ferroelectric orthorhombic HfO2, vacancy–vacancy complex (VO–VO), lowest-energy structure taken separately for each charge by HSE06 hybrid DFT (remark: an unsure charge correction; not checked against measurements) => relaxation volume (charge -4, Fermi level at the valence band top) 5.5 Å³, relaxation volume (charge -4, Fermi level at the conduction band bottom) -0.1 Å³
H adatom defect on a suspended 1T-PtSe2 monolayer by dielectric-dependent range-separated hybrid r²SCAN (remark: such values missed their lab check) => transition level above valence band (+1/0) 1.00 eV, transition level below conduction band (+1/0) 1.48 eV, transition level relative to the vacuum level (+1/0) -5.45 eV, transition level above valence band (0/-1) 2.01 eV, transition level below conduction band (0/-1) 0.47 eV, transition level relative to the vacuum level (0/-1) -4.44 eV
monoclinic (P21/c) ZrO2 with Al on 12.5% and Si on 6.25% of cation sites and compensating vacancies on 3.12% of O sites, fully relaxed, single Zr26Al4Si2O62 SQS by DFT-LDA (remark: not checked against measurements) => mean optical permittivity 4.92
gas-phase electron-impact dissociative ionization SiH2 + e⁻ → H⁺ + SiH + 2e⁻ by PBE0-D3(BJ)//ωB97X-D3(BJ) (remark: not checked against measurements) => thermochemical threshold energy at 0 K 16.72 eV
2H-MoS2, chromium at the molybdenum position (CrMo) by r²SCAN+rVV10 with HSE06 band edges (remark: this method missed its lab check) => highest stable charge 0.00 e, lowest stable charge -1 e
ligand-exchange intermediate for MoO2Br2(g) + BH3(g) → MoH(O)2Br(g) + BH2Br(g), S = 0, new bonds formed and old bonds not yet broken by r²SCAN-D4//ωB97X-D3(BJ) (remark: not checked against measurements) => enthalpy at 298 K relative to the separated reactants -53.5 kJ/mol
α-cristobalite SiO2(101) with 4.9 single silanols per nm², then modified (added HCl: 3.7 per nm²), recoil ejection of HCl from the surface, kick along the outward normal to the group HCl as a whole, which has no covalent bonds to the surface and whose Cl is outermost, 1.63 nm² cell at 0 K, one trajectory after a recoil of 0.7592 eV by r²SCAN molecular dynamics => magnetic moment within the HCl's atomic spheres (at 26.8 fs) 0.00 μB, magnetic moment within the HCl's atomic spheres (at 55.3 fs) 0.00 μB, magnetic moment within the HCl's atomic spheres (at 86.8 fs) 0.00 μB, magnetic moment within the HCl's atomic spheres (at 124.3 fs) 0.00 μB, magnetic moment within the HCl's atomic spheres (at 169.3 fs) 0.00 μB, magnetic moment within the HCl's atomic spheres (at 221.8 fs) 0.00 μB
InGaZnO4 (amorphous, quench rate = 270 K/ps), In atom (bonded to 6 O at 2.05 to 2.25 Å), non-defective cell, melt-quench realization 8 by r²SCAN with semicore states (remark: such values missed their lab check, which had only other elements; a learned potential made the glass) => quadrupole coupling C_Q of ¹¹⁵In 239 MHz
Ta2AlC in P6_3/mmc, bound H–vacancy pair, with the vacancy on the Al site, by RPBE on rescaled r²SCAN geometries (remark: not checked against measurements) => log10 of the vacancies per host atom needed to trap half of the H (100 °C) -15.9, log10 of the vacancies per host atom needed to trap half of the H (400 °C) -8.9, log10 of the vacancies per host atom needed to trap half of the H (800 °C) -5.7
C2H2 adsorbed on bare NiSi(010), in the setting Pnma, whose b is the shortest axis, coverage 0.89 per nm², intact by r²SCAN+rVV10 (remark: the thin slab distorts; the surface is metastable, as it has a lower form) => shortest bond from adsorbate C to surface Si 1.88 Å, largest change in C-C bond length on adsorption 0.156 Å, largest change in C-H bond length on adsorption 0.029 Å
Ag at the Σ5 (210)[001] symmetric tilt grain boundary in fcc Ir, substituting for Ir, 1.21 solute atoms per nm² by r²SCAN + Landauer transport (remark: this method missed its lab check on pure metals' clean boundaries; may not be converged) => specific resistance added to the clean boundary's 0.059 fΩ m², specific resistance 0.515 fΩ m², mean electron reflection probability 51.4 %, Landauer conductance per area 0.9978 ×10¹⁵ S/m²
dimerized Si0.5Ge0.5(100)-2×1 with one H adsorbed at each end of every dimer, reaction Si-H* + AlMe2(OiPr) → Si-AlMe(OiPr)* + CH4 (ligand exchange on a hydrogen-ended surface), 1.22 nm² simulation cell by r²SCAN+rVV10 (remark: one random arrangement of the alloy) => zero-point correction to the activation barrier (from the adsorbed state) -0.03 eV, zero-point correction to the transition-state energy (relative to the separated reactants) -0.01 eV, zero-point correction to the adsorption energy before reaction 0.02 eV, zero-point correction to the reaction energy (from the separated reactants to the separated products) 0.07 eV
In-Ga-Zn oxide (amorphous, 5:1:3 metal atomic ratio), O atom (bonded to 2 In and 2 Zn; 3.63 Å from the defect) at interstitial H (charge -1; as H on metal; nearest metals In at 1.8 Å, In at 2.1 Å, Zn at 2.3 Å, In at 3.2 Å and In at 3.3 Å) by LAK on r²SCAN geometries (remark: such values missed their lab check; a learned potential made the glass; usually not the lowest form at this charge; includes a lasting rearrangement of the glass; the sign means little, as η is near 1) => quadrupole coupling C_Q of ¹⁷O -2.28 MHz
NiAl in Pm-3m, Ga substituting for Al at the (112) antiphase boundary, fault vector 1/2[11-1] by PBEsol on r²SCAN geometries (remark: not checked against measurements) => segregation energy (on the site nearest the fault plane, negative if bound) -0.133 eV
fcc Cu Σ9 (221)[1-10] symmetrical tilt grain boundary containing Ru, on Cu sites, solute coverage 1.3 atoms/nm² by LAK + Landauer transport (remark: the same calculation in r2SCAN missed its lab check on pure metals' clean boundaries; the solute hardly binds there; the solute's site lies off the boundary plane; may not be converged) => specific resistance added to the clean boundary's 0.17 fΩ m², specific resistance 0.425 fΩ m², mean electron reflection probability 32.6 %, Landauer conductance per area 0.7668 ×10¹⁵ S/m²
Ta(NH3)I2 adsorbed on N-terminated ε-TaN(10-11) by rev-vdW-DF2 (remark: this method missed its lab check; some starts fell apart, so it may be short-lived) => formation energy (against Ta(s), HI(g), NH3(g) and H2(g)) -5.30 eV
gaseous TiF4, name: titanium tetrafluoride by ωB97X-D3(BJ) => Hirshfeld charge on the Ti atom 0.84 e, Hirshfeld charge on each F atom -0.21 e
gaseous SnCl2(NH3)⁻, doublet, in loosely held pieces, anion of: amminedichlorotin by ωB97X-D3(BJ) => Hirshfeld charge on the Sn atom -0.12 e, Hirshfeld charge on each Cl atom -0.40 e, Hirshfeld spin population on the Sn atom 0.87, Hirshfeld spin population on each Cl atom 0.05
carbon-doped oxide (SiCOH) with one CH3 per Si (amorphous Si22C22O33H66 model), reaction Si-CH3 + H2 → Si-H + CH4 of one molecule with one Si-CH3 bond, scissile bond of 1.86 Å chosen to give a low-energy transition structure, attacked Si center bearing 2 O and 2 C, departing C bearing 3 H and 1 Si, angled 110°, 111° and 112° from that bond by PBE0-D3(BJ) on r²SCAN+rVV10 geometries (remark: the glass is a bond-switching model) => theoretical gap of the cell at Γ (before the molecule comes) 7.65 eV, theoretical gap of the cell at Γ (with the molecule beside it, before it reacts) 7.72 eV, theoretical gap of the cell at Γ (at the transition state) 6.35 eV, theoretical gap of the cell at Γ (in the product) 7.90 eV
gas-phase dissociative ionization e⁻ + InMe(AsH3) → In(AsH3) + CH3⁺ + 2 e⁻ by CCSD(T)//ωB97X-D3(BJ) (remark: not checked against measurements) => thermochemical threshold energy at 0 K 12.13 eV
HCl(a) → Cl(a) + H(a) on the Rh(111) surface predosed with nitrogen to a coverage of 6.0 atoms/nm², periodic surface cell of 1.01 square nanometres by harmonic transition-state theory on r²SCAN+rVV10//rev-vdW-DF2 (remark: the same calculation in rev-vdW-DF2 missed its lab check on clean surfaces' barriers; the layer has a lower arrangement that the search missed; the layer rearranges into a lower form than its reference; any barrier to entering the layer is left out; the slab's lower magnetic state isn't used) => log10 of the reaction probability per collision from the gas (300 °C, if the layer doesn't block it) 0.0
gas-phase reaction Al(N(CH3)2)(CH3)2 → AlH(CH3)2 + CH3NCH2 by RPBE//PBE0-D3(BJ) (remark: the same calculation in ωB97M-V missed its lab check on main-group barriers; the saddle lies below the separated products) => activation enthalpy at 298 K (one step) 142.1 kJ/mol
gas-phase dissociative ionization e⁻ + BCl2(OEt) → BCl(OEt) + Cl⁺ + 2 e⁻ by ωB97M-V//ωB97X-D3(BJ) (remark: not checked against measurements) => thermochemical threshold energy at 0 K 18.23 eV
C at an interstitial site near the interface between (11-20)-oriented 4H-SiC and its SiO2 overlayer, a-SiO2, distance to interface 1 = 2.2 Å, q = +2: bonds to 1 O + 1 Si, q = -2: bonds to 1 O + 2 Si by r2SCAN meta-GGA (remark: one site in one model; includes a wider rearrangement of the stack; the defect moves or rebonds away from this site; the same calculation in HSE06 missed its lab check) => effective correlation energy U (charge +1) 0.78 eV